When Mg3Au2In in P4/mmm, no. 123 is calculated with r2SCAN meta-GGA, the unscreened Drude plasma energy is 8.31 eV, the minimum Drude plasma frequency over polarization directions is 8.06 eV, the energy of the lowest plasmon mode is 9.72 eV, the −ε′/ε″ (633 nm) is 3.1, the opaque-surface solar absorptance α_sol is 13 % and the visible transmittance T_vis at a film thickness of 10 nm is 27 %.

We ran r2SCAN meta-GGA on LuNpO4 in R-3m, no. 166 and found that its ΔE_hull is 33 meV atom⁻¹, its cohesive energy per atom is 6.94 eV/atom, its density is 10.66 g cm⁻³ and its formation energy E_f calculated with spin–orbit coupling (SOC) is -3.612 eV/atom.

We ran r2SCAN + spin-orbit coupling on Rb2CuVS4 in Fddd, no. 70 and found that its spin splitting of the valence band is 0.00 meV, its valence-band spin-splitting coefficient α is 0.00 eV Å, its spin-splitting energy ΔE (CB) is 0.00 meV and its conduction-band spin-splitting constant α is 0.00 eV Å.

We ran r2SCAN+U on Ca2Ni3O8 in C2/m, no. 12 and found that its a-axis hole effective mass is 1.9 m0 and its b-axis hole mass mh,b is 2.2 m0.

We ran r2SCAN meta-GGA on SrNbO3 in R-3c, no. 167 and found that its E_f is -3.09 eV/atom.

We ran r2SCAN meta-GGA on ScHf4Zr3N8 in R-3m, no. 166 and found that its unscreened Drude plasma energy is 6.96 eV, its energy of the lowest plasmon mode is 3.14 eV, its width of the transparency window above the plasmon is 0.09 eV, its −ε′/ε″ (633 nm) is 8.1, its opaque-surface solar absorptance α_sol is 12 % and its visible transmittance T_vis at a film thickness of 10 nm is 69 %.

When Mo2Rh3Pt3 in P-6m2, no. 187 is calculated with r2SCAN meta-GGA, the R at λ = 450 nm is 71 %, the R at λ = 550 nm is 64 %, the R at λ = 633 nm is 64 % and the R at λ = 650 nm is 64 %.

We ran r2SCAN+rVV10 on Ba2CaLaS4 in P2/m, no. 10 and found that its bandwidth of hyperbolic dispersion is 0.00 eV and its average interband ε₂ between 800 and 2500 nm is 0.66.

When K3GdBr6 in C2 is calculated with r2SCAN+rVV10, the mh at 10° to the (001) plane normal is 2.8 m0, the hole effective mass at 10° from the a axis is 9.0 m0 and the b-axis hole mass mh,b is 13 m0.

We ran r2SCAN meta-GGA on Sc3Ag2In3 in P-62m, no. 189 and found that its absorption cross section per unit volume of a small sphere in water from 400 to 700 nm is 18 μm²/μm³ and its absorption cross section per unit volume of a small sphere in water from 700 to 1350 nm is 6.1 μm²/μm³.

We ran r2SCAN meta-GGA on LaZrTi in P4/nmm, no. 129 and found that its average Bader volume per La atom is 31.0 Å3, its average Bader volume per Zr atom is 26.8 Å3 and its average Bader volume per Ti atom is 17.4 Å3.

We ran r2SCAN+rVV10 on YAlS3 in Ama2, no. 40 and found that its E_f is -1.79 eV/atom.

When C3H9Al3NO14P3 in Cc, no. 9 is calculated with r2SCAN+rVV10, the n-type DOS effective mass is 9.8 m0, the Nc at 300 K is 7.7e+20 per cm³, the E_CB2 − E_CB1 is 0.00 eV, the hole effective mass is 20 m0, the density of states effective mass of holes is 12 m0 and the NV (300 K) is 1e+21 per cm³.

We ran r2SCAN+rVV10 on Ba6Nb5S17 in P1, no. 1 and found that its CBM effective mass is 2.40 m0.

When SrCaPd in P21/c, no. 14 is calculated with r2SCAN meta-GGA, the interband imaginary permittivity ε″ at 3 eV is 5.1 and the interband imaginary permittivity ε″ at 5 eV is 2.6.

We ran r2SCAN meta-GGA on LiBaPrO3 in P21/m, no. 11 and found that its valence-band separation Ev1 − Ev2 is 0.19 eV.

We ran r2SCAN meta-GGA on YScRh2 in P4/mmm and found that its shear modulus μ is 44.7 GPa, its Young's modulus of elasticity is 121 GPa, its lateral contraction ratio ν is 0.35, its density is 7.74 g cm⁻³, its bulk modulus −V(∂P/∂V) is 131 GPa and its universal anisotropy factor AU is 0.06.

We ran r2SCAN meta-GGA on CaPdAuGe in P4/nmm and found that its absorption cross section per unit volume of a small sphere in water from 400 to 700 nm is 24 μm²/μm³ and its absorption cross section per unit volume of a small sphere in water from 700 to 1350 nm is 7.9 μm²/μm³.

When BaPt2O4 in I41/a, no. 88 is calculated with r2SCAN meta-GGA, the average Bader volume per Ba atom is 22.9 Å3, the average Bader volume per Pt atom is 16.5 Å3 and the average Bader volume per O atom is 11.9 Å3.

We ran r2SCAN meta-GGA on HfTaGe in Pnma, no. 62 and found that its 5d-projected local density of states at the Fermi level per eV per hafnium atom is 0.50, its 5d-projected local density of states at the Fermi level per eV per tantalum atom is 0.61, its 4s-projected local density of states at the Fermi level per eV per germanium atom is 0.008 and its 4p-projected local density of states at the Fermi level per eV per germanium atom is 0.11.

We ran r2SCAN meta-GGA on SrScAsO in Pmc21, no. 26 and found that its b-axis hole mass mh,b is 0.52 m0, its c-axis hole effective mass is 0.81 m0 and its a-axis hole effective mass is 0.93 m0.

We ran r2SCAN shifted to the HSE06 gap + spin-orbit coupling on BiSI in P21/m and found that its calculated blueshift of the absorption onset from the bandgap is 0.21 eV, its direct absorption edge (α = 10 μm⁻¹) is 1.89 eV, its direct absorption coefficient at 589 nm is 18 per μm and its theoretical maximum power conversion efficiency of a 0.5 μm thick solar cell from direct absorption is 25.8 %.

When NbF5 in Pmc21, no. 26 is calculated with r2SCAN+rVV10, the effective mass of electrons along the crystallographic a axis is 2.0 m0.

When SrCuMnTe3 in P21/m is calculated with r2SCAN+rVV10, the plasma energy ħω_p is 1.81 eV, the r.m.s. Fermi speed is 2.44 ×10⁵ m/s, the ρλ is 40.0 ×10⁻¹⁶ Ω m², the minimum plasma frequency is 1.21 eV, the ωp,max is 2.39 eV and the ρ × λ (best axis) is 26.3 ×10⁻¹⁶ Ω m².

When Cu2(SeO3)2·H2O in P21/c is calculated with HSE06 hybrid DFT, the calculated Eg^dir is 3.68 eV.

We ran r2SCAN+rVV10 on Sm(NO3)3·6H2O in P-1, no. 2 and found that its mean Bader charge on nitrogen atoms is 0.89 e, its mean Bader charge on hydrogen atoms is 0.64 e, its mean Bader charge on samarium atoms is 2.34 e and its mean Bader charge on oxygen atoms is -0.85 e.

When Sc3RuGa3 in C2/m, no. 12 is calculated with r2SCAN meta-GGA, the mean Bader charge on scandium atoms is 1.51 e, the mean Bader charge on ruthenium atoms is -1.52 e and the mean Bader charge on gallium atoms is -1.00 e.

We ran r2SCAN meta-GGA on Ni4Au3 in I4/mmm, no. 139 and found that its calculated band gap is 0.00 eV.

When TiWSi in Pnma, no. 62 is calculated with r2SCAN meta-GGA, the shear modulus μ is 116 GPa, the Young's modulus of elasticity is 293 GPa, the lateral contraction ratio ν is 0.26, the density is 9.48 g cm⁻³, the bulk modulus −V(∂P/∂V) is 207 GPa and the universal anisotropy factor AU is 0.48.

When TlMn3O8 in C2/m is calculated with r2SCAN+U, the electronic density of states N(EF) with SO coupling is 0.26 per eV per atom.

We ran r2SCAN meta-GGA on YZr2As3 in Immm, no. 71 and found that its E_f is -1.44 eV/atom.

We ran r2SCAN meta-GGA on La2Au3Al6 in P-62m, no. 189 and found that its absorption cross section per unit volume of a small sphere in water from 400 to 700 nm is 14 μm²/μm³ and its absorption cross section per unit volume of a small sphere in water from 700 to 1350 nm is 6.5 μm²/μm³.